low-density amorphous InGaZnO4 (5.53 g/cm³), O atom (bonded to 2 In and 2 Zn; to 2 In and 1 Zn without the defect; 3.33 Å from the defect) at an O vacancy (charge +2; the missing O was bonded to 2 In and 1 Ga; nearest metals In at 2.1 Å, In at 2.5 Å, Ga at 2.6 Å, Ga at 3.2 Å and Zn at 3.6 Å)
functional: DFT (r2SCAN)
remark: not checked against measurements; a learned potential made the glass; includes a lasting rearrangement of the glass; without the cell's charged background, about 0.2 eV higher per unit of positive charge; with the core hole its sign may differ
initial-state O 1s binding-energy shift (relative to its element's mean in the defect-free film): 0.04 eV
initial-state O 1s binding-energy shift (relative to the same atom without the defect): 0.61 eV